amorphous ternary oxide containing gallium and zinc in a mole ratio of 5 to 1, Ga atom (with a share of the trapped electrons; neighbours O at 1.86, 1.88 and 1.98 Å; nearest metal Ga at 2.38 Å; 1.7 Å from the defect) at an O vacancy holding one H (charge -1; as H on metal; the missing O was bonded to 2 Ga and 2 Zn; nearest metals Ga at 1.4 Å, Ga at 1.7 Å, Ga at 2.1 Å, Ga at 3.0 Å and Ga at 3.6 Å); r²SCAN (remark: such values missed their lab check; a learned potential made the glass; metals trap two of the electrons, and in HSE06 such forms are almost never as stable as charge +1); ⁷¹Ga QCC (C_Q) -28.2 MHz; electric field gradient asymmetry parameter 0.74
gas-phase dissociative electron attachment e⁻ + MoCp2H2 → MoCpH2⁻ + Cp; PBE0-D3(BJ)//ωB97X-D3(BJ) (remark: not checked against measurements; the double hybrid and the other functionals disagree); thermodynamic threshold (T = 0 K) 3.81 eV